Q: What does rev-vdW-DF2 give for a parallel bilayer of MoS2 sliding from AbA BcB to AbA CaC stacking (sites lettered from the bottom, anions in capitals) (remark: the same calculation in r2SCAN+rVV10 missed its lab check; sensitive to the choice of valence shells)?
A: The shear soliton width (Frenkel-Kontorova model) is 3.83 nm.

Task: estimate the r²SCAN+rVV10 result for an R-type WSe₂ homobilayer switching from AbA BcB to AbA CaC stacking by interlayer sliding (under a vertical pressure of 0.5 GPa, sites lettered from the bottom, anions in capitals) (remark: this method missed its lab check).
Answer: shear soliton width (Frenkel-Kontorova model) 4.03 nm